- Li3CeBi2 in P-3m1, +1.5% (10-10) biaxial strain, out-of-plane dimension fixed: PBEsol calculated E_g 0.0 eV
- MnIn2S2Se2 in P1, on the lattice of MnGa2S2Se2: r2SCAN calculated E_g 1.4 eV
- Na2Pd3O4 in Immm: r2SCAN calculated E_g 0.6 eV
- Rb4GaBr5 in I4, on the lattice of K4GaBr5: rev-vdW-DF2 calculated E_g 3.4 eV
- ordered AlAs0.2Sb0.8 in R3m, at 6 GPa: r2SCAN calculated E_g 1.1 eV
- chalcopyrite copper gallium diselenide: HSE06 calculated E_g 1.4 eV [observed: band gap = 1.7 eV (chalcopyrite, direct)]
- InBN2 in I-42d: r2SCAN calculated E_g 2.2 eV
- ordered Sc0.2Ga0.4Al0.4N in R3m: r2SCAN calculated E_g 3.0 eV
- ordered AlP0.2As0.6Sb0.2 in Imm2: r²SCAN0 calculated E_g 2.6 eV
- CuAl5 in P-3m1: HSE12s calculated E_g 0.0 eV
- RuGeSi in P-62m: optB88-vdW calculated E_g 0.0 eV
- Sc2SbAsO6 in R3m, under biaxial strain of +1.6% in the (10-10) plane: r2SCAN calculated E_g 4.2 eV